Calculated properties

Crystal  Space group  Functional  Result
RuSn₅U  P4/mmm, tetragonal  optB86b-vdW  net magnetization 0.33 μ_B/atom
Ba₂BiPbS₆  P4/mmm, tetragonal  GGA-PBEsol  volume per atom 27.6 Å^3/atom